| crystal | system | method | remark | result |
|---|---|---|---|---|
| gaseous ScCl2(NHtBu) | name: (tert-butylamido)dichloroscandium | B2GP-PLYP-D3(BJ)//ωB97X-D3(BJ) | not checked against measurements | first vertical ionization energy 9.17 eV; adiabatic ionization energy (rearranged cation) 8.26 eV; electron affinity (vertical) 0.82 eV; adiabatic EA 1.04 eV; anion vertical detachment energy 1.24 eV |
| the gas-phase silylation Zr(N(CH3)2)4 + Si2H6 → Zr(N(CH3)2)3(SiH3) + SiH3N(CH3)2 | - | PW6B95-D3(BJ)//ωB97X-D3(BJ) | not checked against measurements; the saddle lies below the separated products | activation enthalpy at 298 K relative to the separated reactants on the singlet surface 22.9 kJ mol⁻¹ |